hexagonal PdTe / r²SCAN / wavenumber of the lowest-lying optical phonon at the Brillouin zone centre (negative if imaginary) 72.99 cm⁻¹
LiBiO3 (space group R3c), on the lattice of LiNbO3 / GGA-PBEsol / wavenumber of the lowest-lying optical phonon at the Brillouin zone centre (negative if imaginary) 159.6 cm⁻¹
WB4 (tungsten boride) (space group Immm, orthorhombic) / GGA-PBEsol / wavenumber of the lowest-lying optical phonon at the Brillouin zone centre (negative if imaginary) 316.0 cm⁻¹
BaSrO2 (barium strontium oxide) (space group R-3m, rhombohedral), +0.75% shear strain between [0001] and [11-20] / rigid-ion Morse (force field) / wavenumber of the lowest-lying optical phonon at the Brillouin zone centre (negative if imaginary) 103.7 cm⁻¹
2H-GaAgO2 / GGA-PBE / wavenumber of the lowest-lying optical phonon at the Brillouin zone centre (negative if imaginary) 38.08 cm⁻¹ / mean electronic dielectric constant ε∞ 6.099 / static refractive index n(0) averaged over directions 2.470
BaAlSi (barium aluminum silicide) (space group P-6m2, hexagonal), -1% biaxial strain in the (0001) plane / r²SCAN / wavenumber of the lowest-lying optical phonon at the Brillouin zone centre (negative if imaginary) 114.4 cm⁻¹
HfSiC2 (space group P63mc, hexagonal) / PET-OMat-S+D3(BJ) (machine-learned potential) / wavenumber of the lowest-lying optical phonon at the Brillouin zone centre (negative if imaginary) 33.62 cm⁻¹
SnSi5 (tin silicide) (space group P3m1, trigonal) / r²SCAN / wavenumber of the lowest-lying optical phonon at the Brillouin zone centre (negative if imaginary) 72.32 cm⁻¹
hcp Rh (space group P63/mmc, hexagonal), at 3 GPa / r²SCAN / wavenumber of the lowest-lying optical phonon at the Brillouin zone centre (negative if imaginary) 155.4 cm⁻¹
B20 CoGe (space group P213), at 10 GPa / GGA-PBE / wavenumber of the lowest-lying optical phonon at the Brillouin zone centre (negative if imaginary) 147.3 cm⁻¹
K-Mg-Bi compound KMgBi (space group P4/nmm, tetragonal) / PBE+D3 / wavenumber of the lowest-lying optical phonon at the Brillouin zone centre (negative if imaginary) 52.76 cm⁻¹
Pb2TiZrO6 (lead titanium zirconium oxide) (space group Pmm2, orthorhombic) / MACE-MPA-0 (machine-learned potential) (remark: doubtful: it relaxed to a cell whose proportions differ from the given one's by over 8%) / wavenumber of the lowest-lying optical phonon at the Brillouin zone centre (negative if imaginary) 37.41 cm⁻¹